With HSE06, we obtain for Ga5PAsSb3 [R3m] (-1.6% biaxial strain in the (10-10) plane) a total energy per atom referenced to zero strain of 5.931 meV/atom and an average in-plane stress (tensile positive) of -2.314 GPa.
Calculations on FrCsPb2F6 [Fm-3m] with PBEsol yield a cell volume per atom of 22 Å³/atom.